We ran PBEsol on monoclinic La$_{3}$SbBiAs (C2/c) and found that its formation energy is -1.3 eV per atom.